a-SiO2 (4.1 OH/nm²), reaction O-H* + Ru(PhEt)(Et-chd) → O-Ru(PhEt)(Et-chd·H)* (Ru(PhEt)(Et-chd) = (1-ethyl-1,4-cyclohexadiene)(ethylbenzene)ruthenium) at a full inhibitor layer of trimethoxy(propyl)silane (bound by Si(nPr)(OMe)3 + H* → SiC5H13O2* + CH4O; 2.8 per nm²), less one molecule per cell,, A = 1.45 nm², P = 10 Pa | transition-state theory on HSE06-D3(BJ)//r²SCAN+rVV10 (remark: not checked against measurements; from a constrained structure, not a true saddle; one patch of a glass that a learned potential made; the product can fall back, so it assumes a further step that takes 1 s; the slab has a lower form; with estimated vibrations) | log10 of the net rate per site in s⁻¹ at 150 °C, for this reaction in the absence of competing ones: -20.9 | log10 of the net rate per site in s⁻¹ at 250 °C, for this reaction in the absence of competing ones: -19.6 | log10 of the net rate per site in s⁻¹ at 350 °C, for this reaction in the absence of competing ones: -19.1